- bare Cu(111) versus methylated amorphous SiO2 (a model of SiOCH), with 2.8 Si-CH3 and 1.4 OH per nm², initial uptake of bis(ethylcyclopentadienyl)ruthenium after the inhibitor butanethiol (100 Pa; a full layer wherever it stays), precursor at 10 Pa: transition-state theory on r2SCAN+rVV10 (no better than guessing on published processes) (remark: this method missed its lab check on sticking probabilities; first steps on ideal surfaces, not a film's selectivity; one patch of a glass that a learned potential made; the limits are for a further step that takes 1 s or no time; the slab may have a lower form; this approach missed its lab check on selectivity; uptake on Cu(111) is rough; uptake on SiOCH may be too high) lower limit of log10 of the uptake rate on Cu(111) over that on SiOCH (150 °C) -20.5, upper limit of log10 of the uptake rate on Cu(111) over that on SiOCH (150 °C) -16.6